DFT results

We ran HSE06 on orthorhombic Al2LiTi3 in Cmmm (remark: without LO-TO splitting) and found that its top optical phonon is 430 cm⁻¹.
When AgAuCdSiS4 in I-4 is calculated with HISS, the hole mass (harmonic mean over directions) is 0.889 m_e and the highest zone-centre vibration of the computed cell is 523.5 cm⁻¹.
When tetragonal Al4GaSb5 in I-4 is calculated with MACE-MPA-0 (machine-learned potential), the energy of formation is -0.17 eV per atom.
We ran HSE06 on rhombohedral CoO6Sn2Zn in R3 and found that its largest spin moment on one atom is 2.696 μB.